Calculated properties

| formula | space group | case | measured | functional | remark | result |
|---|---|---|---|---|---|---|
| anatase hafnia | - | (1 1 0) face, d_slab = 7.0 Å | bulk HfO2 (phase not stated): smallest direct gap = 5.9 eV | GGA-PBEsol | - | theoretical direct band gap 3.419 eV |
| Ti10Ga6C | P-31m | Zn dopant on a Ga site (Zn(Ga)), 1 out of 18 | - | r2SCAN+SOC | - | electronic density of states near the Fermi level (within about 0.4 eV) 0.862 states/eV per atom |
| Ru2GaB | P2_1/m | Si dopant on a Ga site (Si(Ga)), 1 out of 8 | - | r²SCAN | - | a 2.955 angstrom; b-axis lattice constant 5.928 angstrom; lattice parameter c 5.562 angstrom; doped-site bond distance d_avg, averaged over the 9 nearest neighbours 2.523 angstrom; lattice volume change on a per-atom basis -0.604 % |
| Sc2MoSi2 | P4/mbm | Ta dopant on a Sc site (Ta(Sc)), 1 out of 12 | - | r2SCAN+SOC | - | electronic density of states near the Fermi level (within about 0.4 eV) 0.535 states/eV per atom |
| KBaSb | F-43m | Te dopant on a Sb site (Te(Sb)), 1 out of 8 | - | PBEsol+D3(BJ) | doubtful: it includes the strain energy of another functional's geometry | substitution energy -0.15 eV |
| germanium monosulfide | Amm2 | - | - | SCAN | - | electronic density of states near the Fermi level (within about 0.4 eV) 0.070 states/eV per atom |
| Pb6Sn2Se3Te5 | Amm2 | neutral native Pb interstitial (Pb(i)), 32-atom supercell, elemental reference states | - | PET-MAD-S 1.6 (machine-learned potential) | - | E_form 2.07 eV |
| GaB4As4Sb | I-4 | - | - | HSE | - | mass per unit volume 5.554 g/cm3; average distance from each atom to its closest neighbor 2.136 angstrom; a 7.948 angstrom; lattice parameter c 5.059 angstrom; average distance d_avg from As to the 3 nearest atoms 2.090 angstrom |
| SrCuBiSe3 | P-1 | - | - | r2SCAN+D3(BJ) | - | theoretical largest energy gap near the Fermi level 0.973 eV; theoretical HOMO-LUMO energy gap ΔEHL 0.973 eV |
| HgZn2O3 | Fdd2 | - | - | optPBE-vdW | doubtful: it includes the strain energy of another functional's geometry | E_f -1.12 eV per atom |
| NbSn4S8Se2 | P-3m1 | - | - | rVV10 | - | electronic density of states near the Fermi level (within about 0.4 eV) 0.223 states/eV per atom |
| MgGaAs | C2 | (1 0 0) face, d_slab = 3.7 Å | - | HSE | - | ionization potential 4.42 eV |